First-principles data

Within r2SCAN+SOC, Rb on the Cs site in CsLiCdTe$_2$ (space group I$\bar{4}$m2) (1-in-9 replacement) (remark: doubtful: it includes the strain energy of another functional's geometry) is found to have a substitution energy of 0.20 eV.

Within GAM, Se on the Te site in ordered KTe$_{0.5}$S$_{1.5}$ (space group P2$_1$/c) (1-in-4 replacement) is found to have a substitution energy of 0.65 eV.